Computed values

With harmonic transition-state theory on rev-vdW-DF2, we obtain for CH3NH(a) → CH3(a) + NH(a), NiAl(110), Al/Ni termination (remark: this method missed its lab check on barriers) a 200 °C forward rate constant, log10(k/s⁻¹) of -3.7, a 300 °C forward rate constant, log10(k/s⁻¹) of -0.7, a 400 °C forward rate constant, log10(k/s⁻¹) of 1.4 and a log10 of the reverse rate constant in s⁻¹ at 300 °C, per site at unit coverages of -2.0.